DFT results

Within r²SCAN, RuMn3 (space group Immm) is found to have a largest site-resolved magnetic moment of 3.62 μB, a Js of 0.00 T, a magnitude of the spin polarization at the Fermi level of 0.00 % and a FM stabilisation energy against the most favourable competing order of -361 meV per magnetic atom.
Within r2SCAN+U, NiGeWO6 (space group P321) (remark: the magnetic order is undecided) is found to have a largest site-resolved magnetic moment of 1.68 μB, a Js of 0.09 T and a FM stabilisation energy against the most favourable competing order of -2 meV per magnetic atom.
CoWO7Se (space group P21) was studied in r2SCAN+U+rVV10, where its largest site-resolved magnetic moment equals 2.54 μB, its Js equals 0.00 T and its FM stabilisation energy against the most favourable competing order equals -14 meV per magnetic atom.
Fe21Ga7O40 (space group C2) was studied in r2SCAN+U, where its largest site-resolved magnetic moment equals 3.94 μB, its Js equals 0.81 T and its FM stabilisation energy against the most favourable competing order equals -156 meV per magnetic atom.
Fe9Cd3O16 (space group Pm) was studied in r2SCAN+U, where its largest site-resolved magnetic moment equals 4.00 μB, its Js equals 0.00 T and its FM stabilisation energy against the most favourable competing order equals -69 meV per magnetic atom.
Within r2SCAN+U+rVV10, GaCoBiO6 (space group P42nm) is found to have a largest site-resolved magnetic moment of 0.93 μB, a Js of 0.00 T and a FM stabilisation energy against the most favourable competing order of -5 meV per magnetic atom.
GeIrO3 (space group Pm) was studied in r²SCAN (remark: the magnetic order is undecided), where its largest site-resolved magnetic moment equals 0.23 μB, its Js equals 0.02 T, its magnitude of the spin polarization at the Fermi level equals 4 % and its FM stabilisation energy against the most favourable competing order equals -6 meV per magnetic atom.
Co2Y2Se5 (space group P-1) was studied in r2SCAN+rVV10, where its largest site-resolved magnetic moment equals 1.90 μB, its Js equals 0.00 T and its magnitude of the spin polarization at the Fermi level equals 0.00 %.
Within r2SCAN+U, Ni3ZnO4 (space group I4/mmm) is found to have a largest site-resolved magnetic moment of 1.66 μB, a Js of 0.00 T and a FM stabilisation energy against the most favourable competing order of -104 meV per magnetic atom.
Within r²SCAN, ZrNiN2 (space group R-3m) is found to have a largest site-resolved magnetic moment of 1.28 μB, a Js of 0.00 T and a FM stabilisation energy against the most favourable competing order of -22.3 meV per magnetic atom.
LaMnRhO4 (space group P4/nmm) was studied in r2SCAN+U (remark: the magnetic order is undecided), where its largest site-resolved magnetic moment equals 3.71 μB, its Js equals 0.58 T, its magnitude of the spin polarization at the Fermi level equals 71 % and its FM stabilisation energy against the most favourable competing order equals 0.0 meV per magnetic atom.
Ir4Fe3TaSb4 (space group P-43m) was studied in r²SCAN, where its largest site-resolved magnetic moment equals 3.46 μB, its Js equals 0.00 T, its magnitude of the spin polarization at the Fermi level equals 0.00 % and its FM stabilisation energy against the most favourable competing order equals -13 meV per magnetic atom.